Calculated properties

crystal & space group & system & method & result \\
\hline
CoSi$_{2}$ & Fm$\bar{3}$m & indium atoms randomly occupying silicon lattice sites, 2.9 per 100 lattice sites, or 4% of the Si sites & GGA-PBEsol & typical d$_{NN}$(In–In) 4.15 Å; typical interatomic distance from indium to the closest cobalt atom 2.46 Å; typical interatomic distance from indium to the closest silicon atom 2.72 Å; typical d$_{NN}$(Co–Co) 3.67 Å; typical interatomic distance from cobalt to the closest silicon atom 2.28 Å; typical d$_{NN}$(Si–Si) 2.62 Å \\
W & Im$\bar{3}$m & indium atoms randomly occupying tungsten lattice sites, 12.0 per 100 lattice sites & GGA-PBEsol & typical d$_{NN}$(In–In) 3.00 Å; typical interatomic distance from indium to the closest tungsten atom 2.77 Å; typical d$_{NN}$(W–W) 2.67 Å \\